Computed values

Calculations on the reaction O2* → 2 O* on Ir(211) precovered with 9.1 O per nm² (1.09 nm² cell) with RPBE//rev-vdW-DF2 (remark: not checked against measurements; the layer rearranges into a higher form than its reference, and a lower one may exist; the layer has a lower arrangement that the search missed; the search may have missed a lower arrangement of the layer) yield a reaction energy with each species adsorbed separately of -1.24 eV.